| Compound | Space group | System | Theory | Cell volume per atom [Å³ per atom] |
|---|---|---|---|---|
| hexagonal titanium platinum phosphide (Ti3PtP2) | P-6m2, No. 187 | - | r2SCAN+rVV10 | 16.0 |
| orthorhombic FeInSn2 intermetallic | Immm, No. 71 | ISPIN = 1 | r2SCAN meta-GGA | 21.6 |
| Cu2Hg2SiSe5 | C2 | - | r2SCAN+rVV10 | 23.4 |
| orthorhombic ordered Sc0.75Al0.25N | Pmn21, No. 31 | - | r2SCAN meta-GGA | 11.5 |
| monoclinic hafnium zirconium tin oxide (HfZrSnO5) | P21/c, No. 14 | - | r2SCAN+rVV10 | 13.0 |
| monoclinic nickel tantalum silicide (Ni2TaSi) | P21, No. 4 | - | r2SCAN meta-GGA | 12.3 |
| monoclinic ZnGeC | P21/c, No. 14 | - | r2SCAN meta-GGA | 16.2 |
| trigonal AlBe4O4N | P3m1, No. 156 | - | r2SCAN meta-GGA | 7.3 |
| Ca2Pd(PO4)2 | C2/m | - | r2SCAN meta-GGA | 13.2 |
| triclinic SiTeS4 | P-1, No. 2 | - | r2SCAN+rVV10 | 27.3 |
| orthorhombic molybdenum germanide (Mo3Ge2) | Pnma, No. 62 | - | r2SCAN meta-GGA | 15.8 |
| PtOF2 | Cmc21 | - | r2SCAN+rVV10 | 11.7 |
| BiGaTiS5 | P21/c | - | r2SCAN+rVV10 | 21.8 |
| LaPd6Si3 | Pnma | - | r2SCAN meta-GGA | 16.3 |
| orthorhombic MnFe4IrGa2 intermetallic | Pmm2, No. 25 | - | r2SCAN meta-GGA | 12.9 |
| triclinic titanium oxide (Ti5O8) | P1, No. 1 | - | r2SCAN+U | 12.0 |
| monoclinic GaSi2Sb | Cc, No. 9 | - | r2SCAN+rVV10 | 23.9 |
| cubic rubidium scandium indium fluoride (Rb2ScInF6) | Fm-3m, No. 225 | - | r2SCAN meta-GGA | 19.3 |
| Au5SbS4 | P1 | - | r2SCAN+rVV10 | 23.3 |
| orthorhombic LaV3SiBi | Amm2, No. 38 | - | r2SCAN meta-GGA | 20.6 |
| triclinic CuAg2PO4 | P-1, No. 2 | - | r2SCAN+rVV10 | 12.4 |
| orthorhombic niobium aluminum carbide (Nb4AlC2) | Cmcm, No. 63 | - | r2SCAN meta-GGA | 14.0 |
| cubic FeRhBe2 intermetallic | Fm-3m, No. 225 | - | DFT (PBEsol) | 9.8 |
| triclinic erbium magnesium scandium oxide (ErMg2ScO5) | P-1, No. 2 | ISPIN = 1 | r2SCAN+U | 10.8 |